compound, space group, case, method, result
Ca2Mg3Ir, P63/mmc, "Na substituting for Ca, 1 in 12", vdW-DF, density of states within about 0.4 eV of the Fermi level 0.559 states/eV per atom
tetragonal Ti₂VSi₂, P4/mbm, "(100) surface plane, 9.6 Å thick", DFT-LDA, computed band gap 0.00 eV
orthorhombic Ba₄GaO, Pmn2₁, "(100) surface plane, 10.6 Å thick", vdW-DF3-opt2, work function 2.23 eV
Ta2AlC MAX phase, P63/mmc, "Zr substituting for Ta, 2.78% Zr", r2SCAN meta-GGA, lattice constant a 3.081 Å; lattice constant c 13.96 Å; mean distance from the doped site to its 3 nearest neighbours 2.256 Å; change in volume per atom 0.530 %